formula & symmetry & functional & remark & highest-frequency Γ mode without LO–TO splitting [1/cm] \\
\hline
NiAs-type magnesium telluride & - & DFT (PBEsol) & without LO-TO splitting & 306 \\
Ga$_{2}$ZnPt$_{2}$ & P$\bar{3}$m1 & MACE-MPA-0 (machine-learned potential) & without LO-TO splitting & 209 \\
TaGe & P$\bar{6}$m2 & DFT (PBEsol) & without LO-TO splitting & 281 \\
RuLu$_{2}$P & Amm2 & DFT (PBEsol) & without LO-TO splitting & 334 \\